First-principles data

bare W(110) vs. β-Si3N4(0001) (6.0 nm⁻² OH, 6.0 nm⁻² NH), initial uptake of tetrakis(dimethylamido)hafnium after the inhibitor (dimethylamino)trimethylsilane (100 Pa; a layer with a one-molecule gap in each cell wherever it stays), precursor at 10 Pa | transition-state theory on rev-vdW-DF2//r2SCAN+rVV10 (no better than guessing on published processes) (remark: this method missed its lab check on sticking probabilities; first steps on ideal surfaces, not a film's selectivity; the slab has a lower form; this approach missed its lab check on selectivity; uptake on W(110) may be too high; uptake on hydroxylated Si3N4 is rough) | log10 of the uptake rate on W(110) over that on hydroxylated Si3N4 (150 °C): 0.0 | log10 of the uptake rate on W(110) over that on hydroxylated Si3N4 (250 °C): 0.0 | log10 of the uptake rate on W(110) over that on hydroxylated Si3N4 (350 °C): 0.0